1. Ru(0001), with a full layer of H in fcc hollows, surface Ru atom (bonded to 2 H and 9 Ru, and to S of the adsorbate; 0.1 Å above the adsorbate-free surface's top heavy atom; one of 2 alike) beside intact adsorbed SO2, coverage 0.99 per nm²: r²SCAN on r²SCAN+rVV10 geometries (remark: a bond of the surface opens) Bader charge of Ru (ground state) 0.16 e, Bader charge of Ru (with the core hole, counting its charge) -0.16 e, range of the initial-state Ru 3d5/2 shifts over the like atoms (highest less lowest) 0.05 eV